{"compound": "BeZnS2", "space_group": "Pmn21", "method": "GGA-PBEsol", "formation energy [eV per atom]": -0.95}
{"compound": "Ni2AgAl3", "space_group": "Cmmm", "method": "MACE-MPA-0 (machine-learned potential)", "formation energy [eV per atom]": -0.38}
{"compound": "HfZrTiS2Se4", "space_group": "Cm", "method": "DFT-LDA", "remark": "doubtful: it includes the strain energy of another functional's geometry", "formation energy [eV per atom]": -1.36}
{"compound": "YRhH6", "space_group": "R-3m", "method": "SevenNet-0 (machine-learned potential)", "formation energy [eV per atom]": -0.41}
{"compound": "ScAlRu2", "space_group": "Fm-3m", "method": "GGA-PBEsol", "formation energy [eV per atom]": -0.53}
{"compound": "HgBiOSe", "space_group": "C2", "method": "MACE-MPA-0 (machine-learned potential)", "remark": "doubtful", "formation energy [eV per atom]": -0.71}
{"compound": "BaPtZnIn", "space_group": "R3m", "method": "BLYP", "formation energy [eV per atom]": -0.69}
{"compound": "BaSc2HfO6", "space_group": "R3", "method": "r2SCAN+D3(BJ)", "formation energy [eV per atom]": -3.68}
{"compound": "RhScAl2S6", "space_group": "R-3", "method": "r2SCAN+D3(BJ)", "formation energy [eV per atom]": -1.31}
{"compound": "Sr2AgSb", "space_group": "R-3m", "method": "r²SCAN", "formation energy [eV per atom]": -0.81}
{"compound": "WRuNi2", "space_group": "I-4m2", "method": "revTPSS", "remark": "doubtful: it includes the strain energy of another functional's geometry", "formation energy [eV per atom]": -0.04}
{"compound": "NiS6F2", "space_group": "C2/m", "method": "rVV10", "formation energy [eV per atom]": -0.61}
{"compound": "La2Zn2GeSn", "space_group": "P-6m2", "method": "HSE", "formation energy [eV per atom]": -0.74}
{"compound": "Cu2MgGeSe4", "space_group": "I-42m", "method": "LAK", "remark": "doubtful: it includes the strain energy of another functional's geometry", "formation energy [eV per atom]": -0.59}
{"compound": "MgHgZn3Te5", "space_group": "R3m", "method": "HSE", "formation energy [eV per atom]": -0.62}
{"compound": "Cd3HgS3Te", "space_group": "Pmm2", "method": "DFT-LDA", "formation energy [eV per atom]": -0.51}
{"compound": "AgBi3Se6", "space_group": "P-1", "method": "r²SCAN", "formation energy [eV per atom]": -0.24}
{"compound": "Sr2Ir3Ge", "space_group": "R-3m", "method": "SevenNet-l3i5 (machine-learned potential)", "formation energy [eV per atom]": -0.37}
{"compound": "Na2RbPS4", "space_group": "I-42m", "method": "r²SCAN", "formation energy [eV per atom]": -1.12}
{"compound": "Hf2InS", "space_group": "R3m", "method": "r²SCAN", "formation energy [eV per atom]": -0.83}
{"compound": "CsZnAs", "space_group": "P63/mmc", "method": "PET-OMat-S (machine-learned potential)", "formation energy [eV per atom]": -0.43}
{"compound": "Hg2BeSSe2", "space_group": "P3m1", "method": "GGA-PBEsol", "formation energy [eV per atom]": -0.31}
{"compound": "SrCaLi2HfSe5", "space_group": "Cm", "method": "GGA-PBEsol", "formation energy [eV per atom]": -1.57}
{"compound": "Li2AlInSe4", "space_group": "I-4", "method": "PET-OMAD-S (machine-learned potential)", "formation energy [eV per atom]": -0.95}
{"compound": "Nb2CuSi2", "space_group": "Immm", "method": "MACE-MPA-0 (machine-learned potential)", "formation energy [eV per atom]": -0.53}
{"compound": "CsK2P", "space_group": "Fm-3m", "method": "r2SCAN+D3(BJ)", "formation energy [eV per atom]": -0.37}
{"compound": "Sc4Al3N7", "space_group": "R-3m", "method": "HSE", "remark": "doubtful: it includes the strain energy of another functional's geometry", "formation energy [eV per atom]": -1.68}
{"compound": "ZrTi5Sn2", "space_group": "I4/mmm", "method": "SevenNet-l3i5 (machine-learned potential)", "formation energy [eV per atom]": -0.30}
{"compound": "ZrPt6Si4", "space_group": "P-6m2", "method": "HSE", "formation energy [eV per atom]": -0.94}
{"compound": "Sc3Ni2Zn", "space_group": "P4/mmm", "method": "HSE", "formation energy [eV per atom]": -0.47}
{"compound": "Mg2NbN3", "space_group": "Cmcm", "method": "RPA@r2SCAN", "formation energy [eV per atom]": -1.10}
{"compound": "ScZrP2", "space_group": "R-3m", "method": "RPA@r2SCAN", "formation energy [eV per atom]": -1.55}